| Compound | Space group | System | Theory | Remark | Enthalpy of formation [eV atom⁻¹] |
|---|---|---|---|---|---|
| LuRhIn5 | P4/mmm, tetragonal | - | MACE-MPA-0 (machine-learned potential) | - | -0.4 |
| C4H6S | C2/c | - | LAK | doubtful: it includes the strain energy of another functional's geometry | -0.1 |
| Y3Lu3Ta2O14 | C2, monoclinic | - | r2SCAN meta-GGA | - | -3.7 |
| C4H8N2Te4 | C2/m, monoclinic | - | HSE06+D3(BJ) | - | 0.2 |
| Hg3Cd3SSe5 | P3m1, trigonal | - | PET-OMat-S (machine-learned potential) | - | -0.4 |
| Ca3ScNSb2 | Immm, orthorhombic | - | r2SCAN meta-GGA | - | -1.4 |
| Sc4LiAg3 | P4/mmm, tetragonal | - | rev-vdW-DF2 | doubtful: it includes the strain energy of another functional's geometry | -0.2 |
| HfFeGa2 | Cmcm | - | GAM | doubtful: it includes the strain energy of another functional's geometry | -0.4 |
| URe2 | Cmcm | - | GGA-PBEsol | - | 0.1 |
| MgSn2Sb2 | R-3m, rhombohedral | - | GGA-PBEsol | - | -0.1 |
| BaRh3Sn2 | P6/mmm, hexagonal | - | PET-OMAD-S (machine-learned potential) | - | -0.5 |
| FeCo9Pd2 | P3m1 | - | r2SCAN meta-GGA | - | 0.1 |
| WInO4 | Cmmm, orthorhombic | - | HSE06 hybrid DFT | doubtful: it includes the strain energy of another functional's geometry | -1.8 |
| Sr2MgTe3 | P-3m1, trigonal | P-3m1-type order, 17% pairs of dissimilar atoms | GGA-PBEsol | - | -1.4 |
| Sr2ZrTiO6 | P4/mmm, tetragonal | - | MACE-MPA-0+D3(BJ) (machine-learned potential) | - | -3.4 |
| Au2CuGa | P4/mmm, tetragonal | - | DFT-LDA | - | -0.1 |